| formula | space group | system | functional | remark | result |
|---|---|---|---|---|---|
| AuCuGa<sub>2</sub>Te<sub>3</sub>Se | Cm | - | r²SCAN | - | formation energy from the elements -0.32 eV/atom |
| Ru<sub>2</sub>Al<sub>3</sub> | I4/mmm | - | r²SCAN | - | unit-cell parameter a 3.078 Å; c-axis lattice parameter 14.27 Å; density 6.954 g cm⁻³; nearest-neighbor distance averaged over all atoms 2.540 Å; minimum first-shell distance around Al 2.512 Å; maximum distance from Al to its first-shell neighbors 3.078 Å |
| La<sub>2</sub>W<sub>4</sub>SiGe<sub>3</sub>C<sub>2</sub> | I4mm | -0.8% [110] uniaxial strain | HSE | - | V/N 16.6 Å³/atom |
| Pb2Sn2HgS5 | Cm | - | TASK | doubtful | hole effective mass m<sub>h</sub>* harmonically averaged over directions 0.462 m0 |